According to r²SCAN+rVV10, a surface N atom (bonded to 3 Ga, and to C of the adsorbate; 0.1 Å below the adsorbate-free surface's top heavy atom) beside intact adsorbed CoCp(CO)2 on GaN(10-10) (clean surface) (θ = 1.01 nm⁻²) has a minimum bond distance r_min(N–Ga) of 1.97 Å, a maximum bond distance r_max(N–Ga) of 2.00 Å and a distance from surface N to the bonded C atom of the adsorbate of 1.38 Å.